{"compound": "Y3GeN3O2", "space_group": "Fmm2, no. 42", "system": "+1.5% biaxial strain parallel to (001), zero out-of-plane strain", "method": "r²SCAN", "mean distance to the nearest neighbour [Å]": 2.061, "shortest distance from Y to its first shell of neighbours [Å]": 2.234, "longest distance from Y to its first shell of neighbours [Å]": 2.816}
{"compound": "SrBaTi2O6", "space_group": "Pmm2, no. 25", "system": "using the SrBaZr2O6 cell parameters", "method": "PBEsol", "mean distance to the nearest neighbour [Å]": 2.092, "mean distance from the Ti site to its 6 nearest neighbours [Å]": 2.089}
{"compound": "SrHF", "space_group": "F-43m, no. 216", "system": "+1.5% biaxial strain parallel to (001), zero out-of-plane strain", "method": "PBEsol", "mean distance to the nearest neighbour [Å]": 2.524, "shortest distance from Sr to its first shell of neighbours [Å]": 2.524, "longest distance from Sr to its first shell of neighbours [Å]": 2.524}
{"compound": "TlKPb2I6", "space_group": "P4/mmm", "system": "on the lattice of CsKPb2I6", "method": "PBEsol", "mean distance to the nearest neighbour [Å]": 3.362, "mean distance from the Tl site to its 12 nearest neighbours [Å]": 4.292}
{"compound": "WNi2Al", "space_group": "Fm-3m, no. 225", "system": "using the TiNi2Al cell parameters", "method": "PBEsol", "mean distance to the nearest neighbour [Å]": 2.524, "mean distance from the W site to its 8 nearest neighbours [Å]": 2.524}
{"compound": "ordered ZrS1.5Se0.5", "system": "sheet", "method": "r²SCAN", "mean distance to the nearest neighbour [Å]": 2.563, "height between the outermost atoms [Å]": 3.238, "lattice constant a [Å]": 3.611, "lattice constant b [Å]": 6.249, "mean distance from the Zr site to its 6 nearest neighbours [Å]": 2.624}
{"compound": "V2GaN MAX phase", "system": "+2% axial strain along [0001] at fixed cross-section", "method": "PBE", "mean distance to the nearest neighbour [Å]": 2.193, "shortest distance from N to its first shell of neighbours [Å]": 2.009, "longest distance from N to its first shell of neighbours [Å]": 2.009}
{"compound": "GeSc2Se4", "system": "sheet, under an in-plane biaxial strain of +0.75%", "method": "r2SCAN+rVV10", "mean distance to the nearest neighbour [Å]": 2.633, "height between the outermost atoms [Å]": 10.49, "shortest distance from Ge to its first shell of neighbours [Å]": 2.593, "longest distance from Ge to its first shell of neighbours [Å]": 2.593}
{"compound": "WS2", "system": "sheet, -2% biaxial strain in its plane", "method": "PBEsol", "mean distance to the nearest neighbour [Å]": 2.388, "height between the outermost atoms [Å]": 3.184, "shortest distance from W to its first shell of neighbours [Å]": 2.388, "longest distance from W to its first shell of neighbours [Å]": 2.388}
{"compound": "α-cristobalite SiO2", "system": "+2% axial strain along [001] at fixed cross-section", "method": "PBEsol", "mean distance to the nearest neighbour [Å]": 1.619, "shortest distance from O to its first shell of neighbours [Å]": 1.619, "longest distance from O to its first shell of neighbours [Å]": 1.620}
{"compound": "Cs2Ba2Cl5Br", "space_group": "Cmmm, no. 65", "system": "using the Cs2Pb2Cl5Br cell parameters", "method": "PBEsol", "mean distance to the nearest neighbour [Å]": 2.951, "mean distance from the Ba site to its 6 nearest neighbours [Å]": 2.854}
{"compound": "Ge2CO2", "space_group": "I-4m2, no. 119", "system": "-3% biaxial strain parallel to (001), zero out-of-plane strain", "method": "PBE+D3(BJ)", "mean distance to the nearest neighbour [Å]": 1.824, "shortest distance from O to its first shell of neighbours [Å]": 1.801, "longest distance from O to its first shell of neighbours [Å]": 1.801}
{"compound": "Sn3PbO4", "system": "sheet, -0.8% in-plane uniaxial strain perpendicular to the shortest lattice vector", "method": "PBEsol", "mean distance to the nearest neighbour [Å]": 2.217, "height between the outermost atoms [Å]": 2.453, "shortest distance from Pb to its first shell of neighbours [Å]": 2.324, "longest distance from Pb to its first shell of neighbours [Å]": 2.324, "transverse strain in the plane [%]": 0.003}
{"compound": "HfSn3S8", "system": "sheet, under an in-plane biaxial strain of +2%", "method": "PBEsol", "mean distance to the nearest neighbour [Å]": 2.573, "height between the outermost atoms [Å]": 2.886, "shortest distance from Hf to its first shell of neighbours [Å]": 2.568, "longest distance from Hf to its first shell of neighbours [Å]": 2.568}
{"compound": "Sr2Ta2O7", "space_group": "Fd-3m, no. 227", "system": "using the Ca2Ta2O7 cell parameters", "method": "PBE", "mean distance to the nearest neighbour [Å]": 2.064, "mean distance from the Sr site to its 2 nearest neighbours [Å]": 2.280}
{"compound": "cristobalite-type BPO4", "space_group": "I-4", "system": "+1.6% biaxial strain in the (001) plane, other dimensions held", "method": "PBEsol", "mean distance to the nearest neighbour [Å]": 1.480, "shortest distance from B to its first shell of neighbours [Å]": 1.468, "longest distance from B to its first shell of neighbours [Å]": 1.468}